First-principles data

ordered In0.5Ga0.5P (Cm, No. 8) was studied in PBE, where its direction-averaged hole mass mh (harmonic mean) equals 0.171 m0.

Within rev-vdW-DF2, Ge4Se3S (Pm) is found to have a direction-averaged hole mass mh (harmonic mean) of 0.471 m0 and a ΔH_mix relative to GeSe (Pnma) and GeS (Pnma) of 4.577 meV atom⁻¹.

ordered Ba0.5Sr1.5CaMoO6 (P-4m2, No. 115) was studied in PBE (remark: doubtful), where its direction-averaged hole mass mh (harmonic mean) equals 1.669 m0.

Within r2SCAN, ordered Mg0.5Zn0.5Se (R3m, No. 160) is found to have a direction-averaged hole mass mh (harmonic mean) of 0.379 m0.

ordered GeS0.25Te0.25Se0.5 (Pm, No. 6) was studied in r2SCAN+rVV10, where its direction-averaged hole mass mh (harmonic mean) equals 0.626 m0.

AlInO3 (R3c, No. 161) was studied in PBEsol, where its direction-averaged hole mass mh (harmonic mean) equals 2.707 m0, its polycrystalline shear modulus in the Voigt-Reuss-Hill approximation equals 101.8 GPa, its E_VRH equals 257.2 GPa, its elastic stiffness constant C11 equals 375.9 GPa, its elastic stiffness constant C12 equals 155.3 GPa and its elastic stiffness constant C13 equals 92.34 GPa.

GaAl2As3 (Cmc21, No. 36) was studied in PBE, where its direction-averaged hole mass mh (harmonic mean) equals 0.210 m0, its polycrystalline shear modulus in the Voigt-Reuss-Hill approximation equals 39.12 GPa, its E_VRH equals 97.80 GPa, its highest Γ-point phonon frequency of the simulation cell equals 345.4 cm⁻¹ and its ΔH_mix relative to GaAs (P63mc) and AlAs (P63mc) equals 2.908 meV atom⁻¹.

Within SCAN, a two-dimensional crystal of BiSbSeTe2 is found to have a direction-averaged hole mass mh (harmonic mean) of 0.478 m0.

ordered BiOBr0.75Cl0.25 (I4mm, No. 107) was studied in PBE+D3(BJ), where its direction-averaged hole mass mh (harmonic mean) equals 1.107 m0, its polycrystalline shear modulus in the Voigt-Reuss-Hill approximation equals 26.65 GPa, its E_VRH equals 66.04 GPa, its highest Γ-point phonon frequency of the simulation cell equals 477.1 cm⁻¹, its ΔH_mix relative to BiOBr (P4/nmm) and BiOCl (P4/nmm) equals 2.951 meV atom⁻¹ and its Poisson's ratio (Voigt–Reuss–Hill average) equals 0.239.

Within r2SCAN, InAgTe2 (Fdd2, No. 43) is found to have a direction-averaged hole mass mh (harmonic mean) of 0.144 m0.

Within LDA, CdMgAlGa3O8 (R3m) (remark: doubtful) is found to have a direction-averaged hole mass mh (harmonic mean) of 1.168 m0.

A sheet of Hf2ZrTiS8 (P2/m) (1 layer) was studied in r2SCAN+D3(BJ), where its direction-averaged hole mass mh (harmonic mean) equals 0.246 m0.

Within PBE, ordered Sc0.75Al0.25N (R-3m, No. 166) (remark: doubtful: the gap is so narrow that the bands may be inverted) is found to have a direction-averaged hole mass mh (harmonic mean) of 0.409 m0.

Within r2SCAN, CdYO2Br (P21/m) (remark: doubtful) is found to have a direction-averaged hole mass mh (harmonic mean) of 3.175 m0.

Within LDA, hexagonal MoTe2 (remark: doubtful) is found to have a direction-averaged hole mass mh (harmonic mean) of 1.462 m0.

Within r2SCAN, In4Sc7YN12 (I4mm, No. 107) (remark: doubtful) is found to have a direction-averaged hole mass mh (harmonic mean) of 0.409 m0.